When Nb3GaC (space group Cmcm) is calculated with r²SCAN, the calculated band gap is 0.00 eV.